Simulation summary

According to r²SCAN, AuInSn [F-43m] has an E_form of -0.2 eV per atom.
According to r2SCAN+rVV10, a CsLa₂Te₃(0001) slab [P6₃/mmc] has an electron work function of 1.4 eV.
At the r²SCAN level, TiSnTe [P4/nmm] shows a compression modulus of 85 GPa.
According to r²SCAN, RaPdSi [Pnma] has a compression modulus of 43 GPa.